Simulation summary

TiCl4 on an otherwise clean Ni(100) surface, coverage 1.04 per nm², intact by vdW-DF2 => closest bonding distance of adsorbate Ti to surface Ni 2.21 Å
bare CoSi2(111), ending in a Si-Co-Si trilayer, S atom (bonded to 2 Si and Co of the surface) of reacted COS (split into CO (on Co) and S (on Co and Si)), coverage 0.91 per nm² by r2SCAN ΔSCF on r2SCAN+rVV10 geometries (remark: its lab check passed, but had no case like this; other products may be lower) => S 2p3/2 core-level binding energy relative to EF (calibrated against one experimental peak) 161.24 eV
Ga-Zn-O in the amorphous phase (Ga:Zn at. ratio 2:1), O atom (bonded to 2 Ga and 1 Zn; 2.66 Å from the defect) at an O vacancy (charge +2; the missing O was bonded to 3 Ga; nearest metals Ga at 2.4 Å, Ga at 2.5 Å, Ga at 2.6 Å, Ga at 2.8 Å and Zn at 3.0 Å) by r2SCAN (remark: not checked against measurements; a learned potential made the glass; includes a lasting rearrangement of the glass; without the cell's charged background, about 0.2 eV higher per unit of positive charge; with the core hole its sign may differ) => O 1s XPS binding energy shift (initial-state approximation) referenced to the mean of all O sites in the defect-free film 0.47 eV, initial-state contribution to the O 1s binding energy shift, referenced to the same atom with no defect present 0.23 eV
hcp ruthenium (P63/mmc), N in an interstitial position (N_i), in the lowest form on its migration path by RPBE (remark: a rival form or path lies close; the same calculation in PBEsol missed its lab check) => lowest principal elastic dipole moment (positive sign: defect expands the lattice) 14.9 eV, P2, elastic dipole tensor eigenvalue with P1 ≤ P2 ≤ P3 (positive for expansion) 14.9 eV, maximum eigenvalue of the elastic dipole tensor Pij (positive = expansive) 15.8 eV
cubic zinc-blende Al0.67Sc0.33N with 25% of the cations substituted by Ga, stress-free, one quasi-random Al20Sc16Ga12N48 cell by PBEsol => cell parameter a 4.563 Å
the gas-phase reaction [Ga(OH)3]2 → 2 Ga(OH)3 by CCSD(T)//PBE0-D3(BJ) (remark: not checked against measurements) => ΔH_298K of dissociation 182.8 kJ mol⁻¹
the reaction RhCl(PF3)2* + Si* → Rh(PF3)2* + SiCl* on Rh(211) by RPBE//rev-vdW-DF2 (remark: this method puts whole depositions too far uphill; a bond is so stretched that an adsorbate may be little more than its pieces) => reaction energy for separately adsorbed reactants and products -0.55 eV
Nb (Im-3m), W migration by the vacancy mechanism, on Nb's site, paired with a vacancy of Nb by r2SCAN => Bader charge on W at the saddle point -0.81 e, m_W at the TS 0.0 μ_B, V_rel (saddle point) -10.1 Å3, shortest W-Nb interatomic distance at the saddle point 2.77 Å
amorphous HfO2 surface with an OH density of 6.7 nm⁻², etch step *Hf + *OH + HI(g) → *Hf-I + H2O(g) (HI turning OH into H2O), 1.19 nm² cell by r2SCAN+rVV10 (remark: not checked against measurements; one patch of a glass that a learned potential made) => net reaction energy including product desorption, relative to the separated reactants -0.55 eV, reaction energy from the separated reactants to the separated products, at the best site found -0.65 eV, energy of the adsorbed products relative to the separated reactants, before desorption -1.40 eV, E_des(product) 0.85 eV
F⁻ formation from gaseous CF3CH=CHCF3 by electron-induced ion-pair dissociation, leaving CF3CHCHCF2⁺, parent molecule: (E)-1,1,1,4,4,4-hexafluoro-2-butene by B2GP-PLYP-D3(BJ)//ωB97X-D3(BJ) (remark: not checked against measurements) => 0 K thermochemical limit for the reaction 9.59 eV
the reaction AlH(CH3)* → AlH* + CH3* on Al/Ni-terminated NiAl(110) by optB88-vdW//rev-vdW-DF2 (remark: this method puts whole depositions too far uphill) => reaction energy for separately adsorbed reactants and products 0.87 eV
vacancy-compensated Cr-doped Pca2₁ ZrO2, Cr on 6.25% of cation sites and vacancies on 1.56% of O sites, stress-free, one quasi-random Zr30Cr2O63 cell, uniform polarization reversal with the polar and spacer layers swapping roles by HSE06 on r2SCAN+rVV10 geometries => calculated energy gap (at the transition state) 3.7 eV
CO adsorbed on Ru/Si-terminated CsCl-type RuSi(110) by rev-vdW-DF2 (remark: this method missed its lab check on binding energies) => ΔG_ads (harmonic approximation, 200 °C, 10 Pa) -0.61 eV, ΔG_ads (harmonic approximation, 300 °C, 10 Pa) -0.38 eV, ΔG_ads (harmonic approximation, 400 °C, 10 Pa) -0.15 eV
gas-phase reaction Hf(CH3)2Cp2 + Si(O)(OSiH3)2 → Hf(OSi(CH3)(OSiH3)2)(CH3)Cp2, second reactant: a molecular model of a silanone, which is an Si=O; surface modeled: silica by ωB97X-D3(BJ) => r(Hf···C) in the product (cleaved bond) 4.41 Å, residual Hf···C Mayer bond order in the product after cleavage of that bond 0.00, distance between the newly bonded Hf and O atoms in the product 1.98 Å, MBO of the newly formed Hf–O bond in the product 0.90, distance between the newly bonded Si and C atoms in the product 1.85 Å, MBO of the newly formed Si–C bond in the product 1.22
cleavage of the Si–O bond by HF in water for the Si(OH)3-OSiF3 cluster model of SiO2, 3 further explicit waters, etchant at 1 mol/L, associative path by r2SCAN-D4/SMD//B3LYP-D4 (remark: this method missed its lab check; the change with temperature is unreliable) => log10 of the pseudo-first-order Eyring rate constant per bond in s⁻¹ at 80 °C and 1 mol/L etchant 6.0
AlN (wurtzite), Lu content 25% of cation sites, stress-free, one quasi-random Al36Lu12N48 cell by r2SCAN+rVV10 => density 5.548 g/cm³, ω_eff,⊥ of the polar phonons (⊥ c) 602 cm-1, effective IR-active phonon frequency for E ∥ c 510 cm-1